DFT results

At the PBEsol level, orthorhombic ordered Ta₀.₅Nb₀.₅N (Imm2) ((001) biaxial strain, ε = +2.4%) shows a lattice constant a of 3.000 Å, a lattice constant b of 5.868 Å, a lattice constant c of 5.009 Å, a density of 11.37 g/cm³, a mean distance to the nearest neighbour of 2.225 Å and a shortest distance from Nb to its first shell of neighbours of 2.224 Å.
At the PBE+D3(BJ) level, CdSnO2 (P4mm) (on the lattice of MgSnO2) shows a computed smallest direct gap of 0.949 eV.
At the r2SCAN level, Rb4NiCr2O6 (C2/m) shows a computed gap between filled and empty bands at the mesh's k-points, which can be wider than the band gap (0 if under 0.1 eV) of 0.38 eV.
At the HSE06@PBE level, AgBiO2 (C2/m) (-1.2% uniaxial strain along [001]) shows a computed smallest direct gap of 2.977 eV.
According to PBEsol, orthorhombic lead chloride has a hole mass (harmonic mean over directions) of 3.311 m_e.
According to LDA, orthorhombic HgZnPI (Pmm2) ((001) biaxial strain, ε = -2%) has a mean electron mass of 0.15 m_e.
At the rev-vdW-DF2 level, monoclinic Pb₄S₂SeTe (Pm) shows a volume of 30.1 Å³/atom.
According to LDA, orthorhombic iron telluride (Cmme) has a net moment of 0.00 μB/atom.
At the PBE level, rhombohedral ordered In₀.₅Al₀.₅Te (R3̄m) (-2.4% [112̄0] uniaxial strain) shows a density of states within about 0.2 eV of the Fermi level of 0.180 states/eV per atom, a mean Fermi velocity of 6.725 10⁵ m/s, an energy relative to the unstrained cell of 2.385 meV/atom and a uniaxial stress, positive in tension of -1.167 GPa.
At the PET-OMat-S (machine-learned potential) level, tetragonal MnFe₂Co₉ (P4/mmm) shows an elastic constant C44 of 122.7 GPa.
According to LDA, rhombohedral WTiC (R3m) has a density of states within about 0.2 eV of the Fermi level of 0.697 states/eV per atom and a mean Fermi velocity of 2.693 10⁵ m/s.
According to LDA, orthorhombic tin telluride (Cmcm) (remark: doubtful) has a density of states within about 0.2 eV of the Fermi level of 0.034 states/eV per atom.